Calculated properties

crystal & system & functional & remark & result \\
\hline
gaseous MoF3(OH)2 & - & PBE0-D3(BJ) & - & r$_{min}$(Mo–F), centre to ligand 1.812 Å; largest Mo-F separation between central Mo and a ligand F 1.901 Å; d(Mo-O), centre to ligand 1.848 Å; intrinsic atomic orbital partial charge on the central molybdenum 2.02 e; QTAIM charge on the central Mo 2.78 e \\
gaseous MoF5(SH) & name: pentafluoro(sulfanyl)molybdenum & ωB97X-D3(BJ) & - & center-to-ligand d$_{min}$(Mo–F) 1.823 Å; center-to-ligand d$_{max}$(Mo–F) 1.846 Å; internuclear separation R(Mo–S) 2.315 Å; narrowest F–Mo–F angle 84 degrees; max. bond angle F-Mo-F 162 degrees; smallest F–Mo–S bond angle 81 degrees \\
gaseous MoF5(NEtMe) & - & PBE0-D3(BJ) & - & r$_{min}$(Mo–F), centre to ligand 1.844 Å; largest Mo-F separation between central Mo and a ligand F 1.862 Å; d(Mo-N), centre to ligand 1.909 Å; intrinsic atomic orbital partial charge on the central molybdenum 2.17 e; QTAIM charge on the central Mo 3.10 e \\
gaseous MoF5(SMe)⁺ & doublet, cation of: pentafluoro(methanethiolato)molybdenum & ωB97X-D3(BJ) & - & center-to-ligand d$_{min}$(Mo–F) 1.781 Å; center-to-ligand d$_{max}$(Mo–F) 1.802 Å; internuclear separation R(Mo–S) 2.584 Å; narrowest F–Mo–F angle 89 degrees; max. bond angle F-Mo-F 163 degrees; smallest F–Mo–S bond angle 81 degrees \\
gaseous [MoF5]2 & - & PBE0-D3(BJ) & a ground state's spin is unsure & r$_{min}$(Mo–F), centre to ligand 1.802 Å; largest Mo-F separation between central Mo and a ligand F 2.083 Å; intrinsic atomic orbital partial charge on the central molybdenum 2.14 e; QTAIM charge on the central Mo 2.94 e; interatomic distance between the two central atoms 3.304 Å \\
gaseous MoF3Cl2⁺ & singlet, cation of: dichlorotrifluoromolybdenum & ωB97X-D3(BJ) & - & center-to-ligand d$_{min}$(Mo–F) 1.781 Å; center-to-ligand d$_{max}$(Mo–F) 1.801 Å; centre-to-ligand Mo–Cl distance 2.142 Å; angle Cl-Mo-Cl 113 degrees; smallest Cl–Mo–F bond angle 93 degrees; largest ∠Cl–Mo–F 124 degrees \\
gaseous MoF3(NH2)⁻ & quartet, anion of: amidotrifluoromolybdenum & ωB97X-D3(BJ) & - & center-to-ligand d$_{min}$(Mo–F) 1.937 Å; center-to-ligand d$_{max}$(Mo–F) 2.015 Å; internuclear separation R(Mo–N) 1.957 Å; narrowest F–Mo–F angle 92 degrees; max. bond angle F-Mo-F 168 degrees; smallest F–Mo–N bond angle 91 degrees \\
gaseous MoF3Cl⁺ & doublet, cation of: chlorotrifluoromolybdenum & ωB97X-D3(BJ) & - & center-to-ligand d$_{min}$(Mo–F) 1.770 Å; center-to-ligand d$_{max}$(Mo–F) 1.779 Å; internuclear separation R(Mo–Cl) 2.144 Å; smallest Cl–Mo–F bond angle 105 degrees; largest ∠Cl–Mo–F 110 degrees; narrowest F–Mo–F angle 106 degrees \\
gaseous MoF5(NHtBu) & - & PBE0-D3(BJ) & - & r$_{min}$(Mo–F), centre to ligand 1.829 Å; largest Mo-F separation between central Mo and a ligand F 1.844 Å; d(Mo-N), centre to ligand 1.912 Å; intrinsic atomic orbital partial charge on the central molybdenum 2.19 e; QTAIM charge on the central Mo 3.10 e \\